Calculated properties

ordered Cd0.5Zn0.5Te [R3m] by hybrid DFT (HSE06) => theoretical electronic band gap 1.63 eV
Mg4HgZnTe6 [P3m1] by DFT (PBEsol) => C13 26.67 GPa, C33 65.57 GPa, C44 10.28 GPa, Poisson's ratio (Hill) 0.354, aggregate compressional wave velocity V_P 3.398 km s⁻¹, isotropic aggregate V_S 1.616 km s⁻¹